Simulation summary

formula	case	functional	remark	result
layered hexagonal (held flat) AlN with Sc on 41.7% of the cation sites	clamped to the wurtzite phase's (0001) plane at 0% biaxial strain, one quasi-random Al28Sc20N48 cell	r²SCAN+rVV10	not checked against measurements	a 3.308 Å; lattice parameter c 4.486 Å
sublimation Hf2(hmds)2(NMe2)4Cl2(s) → Hf2(hmds)2(NMe2)4Cl2(g)	molecular crystal, space group C2/c, 2 formula units per primitive cell	rev-vdW-DF2	this method missed its lab check on differences between like compounds; this functional's sublimation energies depend on the pseudopotentials	electronic sublimation energy (no vibrational corrections) 171.7 kJ/mol; enthalpy of sublimation at 298 K, estimated as the static sublimation energy minus 2RT 166.8 kJ/mol; E(unrelaxed isolated molecule) − E(crystal per molecule) 182.1 kJ/mol; conformational energy change from the in-crystal to the relaxed gas-phase geometry -10.4 kJ/mol
amorphous InGaZnO4 (cooled at 3 K/ps)	O atom (bonded to 1 In, 1 Ga and 1 Zn at 1.82 to 2.01 Å), defect-free, quenched sample 8	LAK on r²SCAN geometries	such values missed their lab check; a learned potential made the glass	¹⁷O quadrupole coupling C_Q (eQV_zz/h) 5.31 MHz
magnesium oxide (MgO)	substitutional Cu on the Mg site, in its lowest form at each charge	HSE06	not checked against measurements	relaxation volume of the defect with charge -1, electron chemical potential at the VBM 4.7 Å3; trace of the relaxation volume tensor for q = -1, EF at the CBM -5.6 Å3; linear strain dependence of the formation energy under in-plane biaxial tension on (001), defect charge -1, Fermi level pinned at the valence band edge -67 meV/%; strain sensitivity of the charged-state formation energy at the VBM, q = -1, uniaxial tensile stress along [110], signed per unit tensile strain -32 meV/%
Se/h-BN (one atom on a free-standing monolayer with a single N vacancy)	the relaxed defect's two sides differ, and one is called the upper, at the transition state for passing through	RPBE-D3(0) on r²SCAN+rVV10 geometries	-	magnetic moment from the integrated net spin density 1 μB
NH* → H* + N* on NH-precovered Ru(0001) (9.8 NH/nm²)	1.02 nm² cell	harmonic transition-state theory on rev-vdW-DF2	this method missed its lab check on clean surfaces' barriers; the layer rearranges into a higher form than its reference, and a lower one may exist	lg(k_fwd/s⁻¹) at 200 °C 2.5; lg(k_fwd/s⁻¹) at 300 °C 4.4; lg(k_fwd/s⁻¹) at 400 °C 5.8; base-10 logarithm of the per-site reverse rate constant in s⁻¹ at 300 °C and unit coverages 6.6
rutile TiO2 with 1 Mg for Ti and 1 interstitial Mg in 16 formula units	lowest arrangement found, stress-free, space group Cm, the ideal rutile cell's axes a ≤ b	PBEsol on r²SCAN+rVV10 geometries	not checked against measurements; the rutile cell can't hold a distortion that may lower it	a-axis Born effective charge averaged over the Ti atoms 5.37 e; mean Ti BEC along b 5.44 e; Born effective charge along c averaged over all Ti ions 6.93 e; a-axis Born effective charge averaged over the Mg atoms 2.57 e; mean Mg BEC along b 2.22 e; Born effective charge along c averaged over all Mg ions 2.39 e
alpha-Al2O3	F interstitial, charge -1, no free-carrier scattering, 1e20 defects/cm³, averaged over directions	r²SCAN + T-matrix and Boltzmann transport	this method missed its lab check on dopants that give free carriers; the defect's scattering is probably a little low	LTC at room temperature with the defect modelled as massless and altering only the interatomic force constants 34.3 W/mK
AlCl3 adsorbed on the hydroxylated bixbyite Y2O3 (111) surface (3.1 bridging OH nm⁻²)	coverage 0.52 per nm², intact	RPA+rSE@PBEsol//r²SCAN+rVV10	not checked against measurements; counts from the monomer, though the vapour can be largely dimers	adsorbate binding energy Eb (more negative = stronger binding) -3.94 eV
hexagonal GeO2	substitutional As on the Ge site, with the pure elements as reservoirs	rev-vdW-DF2 with HSE06 band edges	not checked against measurements	formation energy for EF in the middle of the band gap 1.19 eV; favoured charge state with the Fermi energy at the middle of the band gap 1 e
elementary reaction Ta(CH3)2NCl2* + H* → Ta(CH3)NCl2* + CH4* on ε-TaN(10-11) with N termination	-	RPBE//rev-vdW-DF2	this method puts whole depositions too far uphill	reaction energy at infinite separation of the adsorbed species -0.42 eV
the reaction C2H6* → 2 CH3* on Si-terminated C49-TiSi2(021) (axes a < c < b)	-	RPBE//rev-vdW-DF2	-	forward activation barrier from the adsorbed reactant 2.48 eV; transition-state energy relative to the gas-phase reactant 2.58 eV